Simulation summary

compound, space group, system, functional, remark, result
MoOCl₃* on Si-terminated t-MoSi₂(112), -, -, rev-vdW-DF2, "some starts fell apart, so it may be short-lived", Mo-O bond length within the adsorbate 2.09 Å
CH₃N(C)CH₂CCH₂ adsorbed on the Ni (111) facet, -, -, rev-vdW-DF2, -, shortest bond from adsorbate C to surface Ni 1.84 Å; shortest bond from adsorbate H to surface Ni 1.76 Å; longest C-N bond length within the adsorbate 1.47 Å; longest C-C bond length within the adsorbate 1.51 Å; C-H bond length within the adsorbate 1.15 Å
the gas-phase dissociative ionization e⁻ + TaOCl2 → TaCl2⁺ + O + 2 e⁻, -, -, CCSD(T)//ωB97X-D3(BJ), not checked against measurements, thermochemical threshold energy at 0 K 15.96 eV
As-doped 2H-MoS₂ (P63/mmc) with 1% of S sites substituted (3.7×10²⁰ cm⁻³), -, "layered bulk, periodic dopants (q = 0), undoped r2SCAN+rVV10 cell, w/o SOC", LAK on r2SCAN+rVV10 geometries, not checked against measurements, shift of the valence band edge on doping (aligned at the host's cores) 0.042 eV; spectral weight kept by the valence band edge 98 %; share of the valence band edge on As 1.1 %; shift of the conduction band edge on doping (aligned at the host's cores) 0.011 eV; spectral weight kept by the conduction band edge 99 %; share of the conduction band edge on As 0.1 %
interstitial O in amorphous In-Ga-Zn oxide (In:Ga:Zn = 2:1:2), -, "at a site where it rests at charge 0 as a peroxide ion, with O bonded to Ga at 1.98 Å, In at 2.24 Å, and O bonded to Zn at 1.95 Å, Zn at 1.99 Å", DD-PBE0, "a learned potential made the glass; not checked against measurements, and a related check on crystals missed; a single hole may be bound too weakly; one site in one model; a lower form of another sort isn't counted", transition level below conduction band (0/-1) 0.56 eV; transition level below conduction band (-1/-2) 1.84 eV; transition level above valence band (0/-1) 2.51 eV; transition level above valence band (-1/-2) 1.23 eV
self-trapped hole center in the peroxide configuration (q = +2) in amorphous In-Ga-Zn oxide (2:1:1 cation ratio), -, "on atoms at most a few Å from an O site at the VB maximum, starting bond distances to Ga/Zn/Zn = 1.88/1.88/1.91 Å", DFT-r2SCAN, "a learned potential made the glass; not checked against measurements, and a related check on crystals missed; a single hole may be bound too weakly; one site in one model; the holes would rather be in the valence band", effective correlation energy U 0.25 eV
an isolated pair of neutral Ar and As atoms, -, "lowest electronic state found, relative to the separate atoms", scalar-relativistic CCSD(T), not checked against measurements, interaction energy (0.9 Å apart) 162.7 eV; interaction energy (1 Å apart) 109.9 eV; interaction energy (1.1 Å apart) 73.90 eV; interaction energy (1.2 Å apart) 49.46 eV; interaction energy (1.3 Å apart) 33.14 eV; interaction energy (1.4 Å apart) 22.36 eV
free pair of neutral zinc and tungsten atoms, -, "lowest-lying state found, unrestricted orbitals", scalar-relativistic CCSD(T), unlike r2SCAN's, net number of unpaired spins (1.3 Å apart) 2
4H-SiC, P63mc, "Zn on C's site, 4H polytype, hexagonal (h) C site, charge -1, 1 unpaired electron, no free-carrier scattering, averaged over directions", PBEsol (partly with r2SCAN force constants) + T-matrix and Boltzmann transport, "the same calculation in r2SCAN missed its lab check on dopants that give free carriers; the defect's scattering is probably a little low; leaves out scattering by the defect's spin or reorientation; rough, as it's largely extrapolated to long waves; rough, as its electronic state depends on the k-points; sensitive to a small gap between the defect's levels", lattice thermal conductivity at 300 K (1e21 defects/cm³) 35.7 W/(m K)
the product complex of the gas-phase ligand exchange TaF5 + AlI3 → TaF4I + AlFI2, -, singlet, ωB97M-V//ωB97X-D3(BJ), not checked against measurements, enthalpy at 298 K relative to the separated reactants -121.5 kJ/mol
TaN(001)/amorphous HfO₂/TaN(001), -, Hf atom (bonded to 7 O at 1.98 to 2.62 Å; 3.5 Å into the amorphous HfO2 from the electrode's outer plane) in a stack, LAK ΔSCF on r2SCAN geometries, "atoms' shifts narrowly missed their lab check; one small model of the interface; a final state screened by an electron from the metal, up to 1 eV under the poorly screened one; the oxide's binding energies are probably too high", "difference of the Hf 4f binding energy from that of gaseous HfF4 (the solid's counted from the Fermi level, and the gas's from the vacuum level) -7.77 eV"
amorphous In-Ga-Zn-O (In:Ga:Zn = 5:1:6), -, "O atom (bonded to 2 In and 1 Zn; 3.10 Å from the defect) at an O vacancy holding one H (charge -1; as H on metal; the missing O was bonded to 3 In; nearest metals In at 1.9 Å, In at 2.2 Å, In at 2.4 Å, In at 2.5 Å and Ga at 3.6 Å)", HSE06 on r2SCAN geometries, "such values missed their lab check; a learned potential made the glass; it may ionize in a larger cell; metals trap two of the electrons, and in HSE06 such forms are almost never as stable as charge +1; includes a lasting rearrangement of the glass", quadrupole coupling C_Q of ¹⁷O 5.17 MHz